First-principles data

Crystal; Symmetry; Functional; Result
sodium lead chloride (Na2Pb5Cl12); C2/m; the study of doping limits (r2SCAN+rVV10, against HSE06's band edges); p-type Fermi level limit above Ev 0.26 eV
ordered Mg0.8Cd0.2Te0.2Se0.8; Imm2; the study of doping limits (r2SCAN+rVV10, against HSE06's band edges); "p-type Fermi level limit above Ev -0.33 eV; n-type Fermi-level pinning position below the conduction band edge -0.06 eV; larger of the n-type and p-type doping limits -0.06 eV"